| formula | system | functional | remark | result |
|---|---|---|---|---|
| polar Pca2₁ HfO2 containing Ba on 3.12% of cation sites together with compensating O-site vacancies on 1.56% of O sites | Hf31BaO63 SQS (one configuration), (111) film, in-plane strain +1% biaxial, single domain, long axis labelled 1, polarization axis labelled 3 with its sense taken from the fluorite parent | PBEsol | not checked against measurements | piezoelectric constant e33 -1.30 C/m²; piezoelectric constant e31 -1.87 C/m²; piezoelectric constant e32 -1.59 C/m²; piezoelectric constant e15 -0.34 C/m²; piezoelectric constant e24 0.56 C/m² |
| wurtzite BeO with Mg on 25% of the cation sites | stress-free, one quasi-random Be36Mg12O48 cell, single domain | r2SCAN+rVV10 | not checked against measurements | piezoelectric constant e33 1.33 C/m²; piezoelectric constant e31 -0.56 C/m²; piezoelectric constant e15 -0.21 C/m²; piezoelectric constant e31,f of a clamped film -1.06 C/m² |
| polar orthorhombic (Pca21) Hf0.5Zr0.5O2 with La on 6.25% of the cation sites, Ge on 3.12% of the cation sites and compensating vacancies on 1.56% of the O sites | stress-free, one quasi-random Zr15Hf14La2GeO63 cell, single domain, axis 1 the long one and 3 along the polarization as counted from fluorite | r2SCAN+rVV10 | not checked against measurements | piezoelectric constant e33 -1.24 C/m²; piezoelectric constant e31 -1.22 C/m²; piezoelectric constant e32 -1.29 C/m²; piezoelectric constant e15 -0.11 C/m²; piezoelectric constant e24 0.73 C/m² |
| anion-doped polar o-HfO2 with 3.12% of the anion sites occupied by N and 1.56% of the O sites vacant as charge compensation | film orientation: (001), biaxial strain: +2%, cell: Hf32O61N2, single domain, long axis: 1, polarization direction (fluorite reference): 3 | r2SCAN | not checked against measurements | piezoelectric constant e33 -1.70 C/m²; piezoelectric constant e31 -3.05 C/m²; piezoelectric constant e32 -1.68 C/m²; piezoelectric constant e15 -0.58 C/m²; piezoelectric constant e24 0.40 C/m² |